First-principles data

compound	symmetry	system	theory	result
CaFe5O7	No. 63	-	r2SCAN+U	dE_g/dP -18.5 meV/GPa; computed band gap volume deformation potential 2.89 eV; computed dE_g^dir/d ln V 3.00 eV; relative change in magnetic moment per unit volumetric strain, (dM/M)/(dV/V) 0.10; bulk modulus B 156 GPa
Ag2(BF4)F2	Pmc21	-	DFT (r2SCAN)	density of states at the Fermi level 0.22 per eV per atom
FrV(SO4)2	P-3	-	r2SCAN with spin–orbit coupling	orbital moment of V for c-axis magnetisation -0.029 μ_B; orbital magnetic moment of vanadium with spins along the a axis -0.036 μ_B
Sc12Co6In	No. 204	-	DFT (r2SCAN)	Sc 3d partial density of states at the Fermi level per eV per Sc atom 0.62; Co 3d partial density of states at the Fermi level per eV per Co atom 0.51; In 5s partial density of states at the Fermi level per eV per In atom 0.004; In 5p partial density of states at the Fermi level per eV per In atom 0.34
Ca2Zn17	No. 166	-	DFT (r2SCAN)	Ca 3d partial density of states at the Fermi level per eV per Ca atom 0.68; Zn 3d partial density of states at the Fermi level per eV per Zn atom 0.008
AgPSe	No. 62	-	hybrid DFT (HSE06)	computed energy gap 0.00 eV
CaScPt2	No. 123	-	DFT (r2SCAN)	compression modulus 101 GPa
lithium niobite	No. 194	-	DFT (r2SCAN)	K/G 1.50; vl 7.40 km s⁻¹; shear wave velocity 4.40 km s⁻¹; average sound velocity 4.87 km s⁻¹; TD 684 K; amorphous limit of the lattice thermal conductivity 2.0 W/m·K
NbPdAu2	No. 123	-	DFT (r2SCAN)	unscreened Drude plasma frequency ħω_p 5.81 eV; unscreened plasma energy (minimum over polarisation directions) 5.10 eV; energy of the lowest-lying plasmon 11.34 eV; Q_LSP (−ε′/ε″) at 633 nm 0.53; solar absorptance αs (opaque) 33 %; visible light transmittance of a 10 nm film 23 %
Ti6GaC3	No. 11	-	DFT (r2SCAN)	elastic tensor component C11 234 GPa; elastic tensor component C12 87.4 GPa; elastic tensor component C13 129 GPa; elastic tensor component C22 344 GPa; elastic tensor component C23 73.6 GPa; elastic tensor component C33 237 GPa
Na(H2SO4)3(HSO4)	No. 1	-	r2SCAN+rVV10	enthalpy of formation -1.34 eV per atom
BaAsS2	C2	-	r2SCAN+rVV10	atomic volume 27.7 Å^3/atom
RhAu2Bi8	No. 12	-	r2SCAN+rVV10	unscreened Drude plasma frequency ħω_p 3.51 eV; unscreened plasma energy (minimum over polarisation directions) 3.26 eV; energy of the lowest-lying plasmon 12.56 eV; Q_LSP (−ε′/ε″) at 633 nm 0.22; solar absorptance αs (opaque) 34 %; visible light transmittance of a 10 nm film 16 %
LaAu11Sn	No. 12	-	DFT (r2SCAN)	imaginary part of the interband dielectric function at 3 eV 9.3; imaginary part of the interband dielectric function at 5 eV 5.4
MnSn4Se5	No. 79	119Sn Mössbauer spectrum	r2SCAN+rVV10	Sn isomer shift δ (vs. CaSnO3 or SnO2) 3.68 mm/s; electric quadrupole splitting at the tin nucleus 0.17 mm/s; Vzz at the Sn nucleus -1.85 ×10²¹ V/m²
BaAl2As2	No. 14	-	r2SCAN+rVV10	Vzz at the Ba nucleus -3.55 ×10²¹ V/m²; EFG asymmetry parameter η at the Ba site 0.32; magnitude of e²qQ/h at the Ba site 20.3 MHz; frequency of the uppermost Ba NQR line 10.3 MHz
LiHoSn	No. 186	-	DFT (r2SCAN)	L* value 76; color coordinate a* 1; yellowness (b*) 11; CIELAB chroma C* 11
HfNb2Te4Se2	No. 156	-	r2SCAN+rVV10	ħω_p 1.02 eV; r.m.s. Fermi speed 2.33 ×10⁵ m/s; ρ0λ product 118 ×10⁻¹⁶ Ω m²; smallest principal plasma frequency 0.44 eV; max. plasma freq. 1.21 eV; best-axis ρλ 85.6 ×10⁻¹⁶ Ω m²
ordered Cs1.5Rb0.5NpTe3	No. 12	-	r2SCAN+rVV10	magnetization M 0.00 Bohr magnetons per atom
MnH2S2	C2/m	-	r2SCAN+rVV10	magnetization M 0.00 Bohr magnetons per atom
Sc6AsTe3S2	C2/m	-	DFT (r2SCAN)	Sc 3d orbital occupancy per atom 2.0; centre of gravity of the occupied Sc 3d states with respect to the Fermi energy -2.91 eV; As 4s orbital occupancy per atom 1.6; centre of gravity of the occupied As 4s states with respect to the Fermi energy -11.72 eV; As 4p orbital occupancy per atom 4.1; centre of gravity of the occupied As 4p states with respect to the Fermi energy -3.57 eV
Sr6NbO8	No. 225	-	DFT (r2SCAN)	Nb 4d orbital occupancy per atom 2.9; mean energy of the filled niobium 4d states measured from the valence band edge -5.01 eV; O 2p orbital occupancy per atom 5.3; mean energy of the filled oxygen 2p states measured from the valence band edge -4.88 eV
Gd3Au3Bi4	I-43d	-	r2SCAN+rVV10	magnetization M 0.00 Bohr magnetons per atom
TiTaMo	No. 63	-	DFT (r2SCAN)	enthalpy of formation -0.10 eV per atom
NdNi2Sn2	No. 139	-	DFT (r2SCAN)	Nd 5d orbital occupancy per atom 2.2; centre of gravity of the occupied Nd 5d states with respect to the Fermi energy -2.13 eV; Ni 3d orbital occupancy per atom 9.0; centre of gravity of the occupied Ni 3d states with respect to the Fermi energy -1.67 eV; Sn 5s orbital occupancy per atom 1.4; centre of gravity of the occupied Sn 5s states with respect to the Fermi energy -7.92 eV
C13H7Cl3O3	No. 2	-	r2SCAN+rVV10	average electron effective mass 5.40 m₀
ScRuGa2	No. 11	-	DFT (r2SCAN)	Vzz at the Sc nucleus -3.37 ×10²¹ V/m²; EFG asymmetry parameter η at the Sc site 0.92; magnitude of e²qQ/h at the Sc site 17.9 MHz; frequency of the uppermost Sc NQR line 3.49 MHz; Vzz at the Ru nucleus -4.58 ×10²¹ V/m²; EFG asymmetry parameter η at the Ru site 0.12
RuRhPt2	No. 160	-	DFT (r2SCAN)	nearest-neighbour bond length d(Ru–Rh) 2.60 angstrom; NN Pt–Pt separation 2.73 angstrom
KCr2Cl6	No. 162	-	r2SCAN+U+rVV10	atomic volume 25.9 Å^3/atom
Bi2SnSe4	No. 166	-	hybrid DFT (HSE06)	computed minimum direct energy gap 0.74 eV; computed Eg^SOC 0.19 eV; computed SOC-corrected minimum direct gap 0.19 eV
Y4SnTe2Se	No. 10	-	r2SCAN+rVV10	compression modulus 67 GPa
rhombohedral Y2Fe17	-	-	DFT (r2SCAN)	elastic tensor component C11 231 GPa; elastic tensor component C12 90.3 GPa; elastic tensor component C13 92.2 GPa; elastic tensor component C33 233 GPa; elastic tensor component C44 77.5 GPa; elastic tensor component C14 -4.2 GPa